Calculated properties

MnP-type SnPd, (100) facet, slab thickness = 6.1 Å by rev-vdW-DF2 => work function 4.34 eV
β-Ge3N4 [P63/m], (0001) surface, 7.8 Å film by LDA (remark: doubtful: it includes the strain energy of another functional's geometry) => surface energy per unit area 2.36 J/m²